DFT results

The added Co atom (originally bonded to 4 Cl) carrying 2 CH3 (the surface has 2 Cl fewer) on CoCl2(10-14) plus one CoCl2 unit (1.49 nm² cell) was studied in r2SCAN+rVV10 (remark: another spin state is close in energy), where its Co Bader charge equals 0.76 e, its Σq_Bader over the ligands equals -0.36 e, its Δz of the Co atom (positive outward) equals -0.05 Å, its shortest Co–surface bond length equals 2.29 Å and its number of surface bonds retained by the Co atom equals 2.